According to r2SCAN, B2 ScCu [Pm-3m] has a phonon-limited resistivity at 300 K of 23.2 μΩ cm.

According to r2SCAN, CaNiAl9 [P63/mmc] has a formation energy of -0.25 eV/atom.

According to r2SCAN+rVV10, Lu2SiCl2 [R-3m] has a net magnetic moment of 0.00 μB/atom.

According to r2SCAN, Ag2Se [Pbcm] has a hole mass in the heaviest direction of 1.38 mₑ, a holes' distance to the next band at their edge of 0.64 eV, an electrons' least distance to the next band, among the states near their edge of 0.16 eV, a holes' least distance to the next band, among the states near their edge of 0.00 eV and a mean mass of the heavier carrier of 0.85 mₑ. Experiment gives Ag2Se (P212121) a hole mass of 0.54 m_e.